Formula	Symmetry	Method	Result
YFeIr	Imma, orthorhombic	r2SCAN	ε_2^inter(0.5 eV) 43; ε_2^inter(0.75 eV) 40; ε_2^inter(1 eV) 44; ε_2^inter(1.25 eV) 33; ε_2^inter(1.5 eV) 25; ε_2^inter(2 eV) 21
Y5As4Te	Immm, orthorhombic	r²SCAN+rVV10	ε_2^inter(0.5 eV) 9.3; ε_2^inter(0.75 eV) 2.1; ε_2^inter(1 eV) 0.98; ε_2^inter(1.25 eV) 0.65; ε_2^inter(1.5 eV) 1.5; ε_2^inter(2 eV) 6.4
BaAuGe2	Cmcm, orthorhombic	r2SCAN	ε_2^inter(0.5 eV) 43; ε_2^inter(0.75 eV) 43; ε_2^inter(1 eV) 25; ε_2^inter(1.25 eV) 16; ε_2^inter(1.5 eV) 16; ε_2^inter(2 eV) 13
tricopper silicide (Cu3Si)	Fm-3m, cubic	r2SCAN	ε_2^inter(0.5 eV) 12; ε_2^inter(0.75 eV) 2.9; ε_2^inter(1 eV) 1.4; ε_2^inter(1.25 eV) 0.92; ε_2^inter(1.5 eV) 0.67; ε_2^inter(2 eV) 12
Ba2Ni2Au	Immm, orthorhombic	r2SCAN	ε_2^inter(0.5 eV) 48; ε_2^inter(0.75 eV) 33; ε_2^inter(1 eV) 21; ε_2^inter(1.25 eV) 19; ε_2^inter(1.5 eV) 17; ε_2^inter(2 eV) 16
La2ScPt4Zn3	P-4m2, tetragonal	r2SCAN	ε_2^inter(0.5 eV) 85; ε_2^inter(0.75 eV) 54; ε_2^inter(1 eV) 39; ε_2^inter(1.25 eV) 32; ε_2^inter(1.5 eV) 20; ε_2^inter(2 eV) 13
Y3Au3Zn8	C2/m, monoclinic	r2SCAN	ε_2^inter(0.5 eV) 90; ε_2^inter(0.75 eV) 60; ε_2^inter(1 eV) 42; ε_2^inter(1.25 eV) 35; ε_2^inter(1.5 eV) 31; ε_2^inter(2 eV) 17
TiPd4	I4/m	r2SCAN	ε_2^inter(0.5 eV) 66; ε_2^inter(0.75 eV) 52; ε_2^inter(1 eV) 44; ε_2^inter(1.25 eV) 37; ε_2^inter(1.5 eV) 39; ε_2^inter(2 eV) 38
ZnGaAl	I4mm, tetragonal	r2SCAN	ε_2^inter(3 eV) 7.2; ε_2^inter(5 eV) 1.1
TiNbSn	P6_3/mmc, hexagonal	r2SCAN	ε_2^inter(3 eV) 13; ε_2^inter(5 eV) 11
Zr2MnCoIr2Al2	P-4m2, tetragonal	r2SCAN	ε_2^inter(3 eV) 18; ε_2^inter(5 eV) 13
Pd8Ge	I4/mmm, tetragonal	r2SCAN	ε_2^inter(0.5 eV) 128; ε_2^inter(0.75 eV) 70; ε_2^inter(1 eV) 44; ε_2^inter(1.25 eV) 32; ε_2^inter(1.5 eV) 24; ε_2^inter(2 eV) 19
Sc6Ir2Ga	Immm, orthorhombic	r2SCAN	ε_2^inter(3 eV) 12; ε_2^inter(5 eV) 8.9
Nd2Ni12P7	P-6, hexagonal	r2SCAN	ε_2^inter(3 eV) 10; ε_2^inter(5 eV) 7.6
Ti2In5	P4/mbm, tetragonal	r2SCAN	ε_2^inter(3 eV) 18; ε_2^inter(5 eV) 8.1
Y2Mg3Ag2	C2/m, monoclinic	r2SCAN	ε_2^inter(3 eV) 7.0; ε_2^inter(5 eV) 5.2